Calculated properties

| formula | symmetry | case | functional | remark | result |
|---|---|---|---|---|---|
| ZnInGaO4 | R3m, No. 160 | oxygen monovacancy (V_O), ordered structure, O site coordinated by 1 Ga and 3 Zn, neutral charge state | r2SCAN + T-matrix | not checked against measurements; the real, disordered material conducts heat much less well; a lower structure may have been missed; this charge state may not be the stable one | frequency of the lowest phonon-scattering resonance, sharp or broad, determined from scattering phase shifts 2.3 THz |
| SiGe (F-43m) with Se on 1.56% of the Si sites (3.7×10²⁰ cm⁻³) | - | ordered alloy, periodic array of neutral dopants, at the undoped r2SCAN lattice, site symmetry -43m, no spin-orbit coupling | LAK on r2SCAN geometries | not checked against measurements; its carriers are neither clearly free nor bound | energy of the L valley above the CBM (undoped) 0.451 eV |